{"formula": "orthorhombic Ta-Re-Mo-Ir compound Ta4Re2MoIr", "sg": "Pmmm", "xc": "r²SCAN", "remark": "doubtful: the cell and its end members may not have kept one structure", "alloy formation enthalpy from the Pmmm parent compounds Ta4Mo3Ir and Ta4Re3Ir [meV/atom]": -21.56}